Computed values

crystal & symmetry & functional & result \\
\hline
(011) O12TaWY5 surface & P-1 & r²SCAN & E_surf 1.2 J/m^2 \\
(001) Au8CuTh surface & Cmcm & RPBE & RPBE adsorption energy of HCOO -0.19 eV \\